Computed values

Compound  Case  Theory  Remark  Result
CHCHC adsorbed on the Ru/Si-terminated (110) facet of RuSi with CsCl-type structure at an Si precoverage of 14.4 per nm²  periodic surface cell of 0.97 square nanometres  optB88-vdW//rev-vdW-DF2  the same calculation in rev-vdW-DF2 missed its lab check on clean surfaces  E_form using CH₄ gas and H₂ gas as references 3.43 eV; ΔE_ads relative to the clean surface (positive = weaker adsorption) -0.36 eV
NH₂ on Cl-precovered Ru(0001) (5.9 Cl/nm²)  periodic surface cell of 1.02 square nanometres  RPBE//rev-vdW-DF2  the same calculation in rev-vdW-DF2 missed its lab check on clean surfaces  E_form using NH₃ gas and H₂ gas as references 0.06 eV; ΔE_ads relative to the clean surface (positive = weaker adsorption) 0.24 eV